* Ag2MnF6 [C2/m]: SOGGA11-X largest local spin magnetic moment μ_spin 3.014 μ_B
* AlCrF6 [Fm-3m, cubic]: HISS largest local spin magnetic moment μ_spin 2.583 μ_B
* WVS3Se [P3m1, trigonal]: sX-LDA largest local spin magnetic moment μ_spin 1.658 μ_B
* Fe2SrNaF7 [Imma, orthorhombic]: r²SCAN largest local spin magnetic moment μ_spin 3.710 μ_B
* Cs2NaFeClF5 [I4mm]: HSE largest local spin magnetic moment μ_spin 4.312 μ_B
* MnRb2CsO4 [I-4, tetragonal], on the lattice of CsRb2ReO4: GGA-PBEsol largest local spin magnetic moment μ_spin 1.588 μ_B
* CuFeAg2P2O8 [P-4, tetragonal], -1.5% uniaxial strain along [001]: r2SCAN+rVV10 largest local spin magnetic moment μ_spin 3.618 μ_B
* WNi7 [Fm-3m], +2.4% uniaxial strain along [111], other dimensions held: GGA-PBEsol (remark: doubtful) largest local spin magnetic moment μ_spin 0.423 μ_B